{"formula": "orthorhombic Au4Ga2Sn", "sg": "Cmmm, No. 65", "xc": "r2SCAN meta-GGA", "field gradient Vzz (Ga) [×10²¹ V/m²]": -9.21, "field gradient's asymmetry (Ga)": 0.37, "quadrupole coupling size (Ga) [MHz]": 38.1, "highest NQR line (Ga) [MHz]": 19.5, "field gradient Vzz (Sn) [×10²¹ V/m²]": -4.56, "field gradient's asymmetry (Sn)": 0.75}
{"formula": "orthorhombic NbNi2Zn2", "sg": "Cmmm, No. 65", "xc": "r2SCAN meta-GGA", "field gradient Vzz (Nb) [×10²¹ V/m²]": -3.14, "field gradient's asymmetry (Nb)": 0.38, "quadrupole coupling size (Nb) [MHz]": 24.3, "highest NQR line (Nb) [MHz]": 4.00, "field gradient Vzz (Ni) [×10²¹ V/m²]": 0.56, "field gradient's asymmetry (Ni)": 0.55}
{"formula": "monoclinic AgFe2S3", "sg": "P2_1/c, No. 14", "xc": "r2SCAN meta-GGA", "field gradient Vzz (Ag) [×10²¹ V/m²]": -3.54, "field gradient's asymmetry (Ag)": 0.77}
{"formula": "monoclinic CaCoTeO6", "sg": "C2, No. 5", "xc": "r2SCAN+U", "field gradient Vzz (Ca) [×10²¹ V/m²]": -1.95, "field gradient's asymmetry (Ca)": 0.06, "quadrupole coupling size (Ca) [MHz]": 1.93, "highest NQR line (Ca) [MHz]": 0.412, "field gradient Vzz (Co) [×10²¹ V/m²]": -16.8, "field gradient's asymmetry (Co)": 0.04}
{"formula": "Hf2Ni3PdAl2", "sg": "P-4m2", "xc": "r2SCAN meta-GGA", "field gradient Vzz (Hf) [×10²¹ V/m²]": -1.99, "field gradient's asymmetry (Hf)": 0.36, "quadrupole coupling size (Hf) [MHz]": 162, "highest NQR line (Hf) [MHz]": 34.2, "field gradient Vzz (Pd) [×10²¹ V/m²]": 0.37, "field gradient's asymmetry (Pd)": 0.00}
{"formula": "PdSn3", "sg": "Cmcm", "xc": "r2SCAN meta-GGA", "field gradient Vzz (Pd) [×10²¹ V/m²]": 1.94, "field gradient's asymmetry (Pd)": 0.95, "quadrupole coupling size (Pd) [MHz]": 31.0, "highest NQR line (Pd) [MHz]": 8.25}
{"formula": "tetragonal K2LiPdF6", "sg": "I4/mmm, No. 139", "xc": "r2SCAN meta-GGA", "field gradient Vzz (K) [×10²¹ V/m²]": 0.54, "field gradient's asymmetry (K)": 0.00, "quadrupole coupling size (K) [MHz]": 0.789, "highest NQR line (K) [MHz]": 0.395, "field gradient Vzz (Li) [×10²¹ V/m²]": -0.141, "field gradient's asymmetry (Li)": 0.00}
{"formula": "tetragonal Ni5AlTe2", "sg": "I4/mmm, No. 139", "xc": "r2SCAN+rVV10", "field gradient Vzz (Al) [×10²¹ V/m²]": -0.39, "field gradient's asymmetry (Al)": 0.00, "quadrupole coupling size (Al) [MHz]": 1.39, "highest NQR line (Al) [MHz]": 0.417, "field gradient Vzz (Te) [×10²¹ V/m²]": -13.3, "field gradient's asymmetry (Te)": 0.00}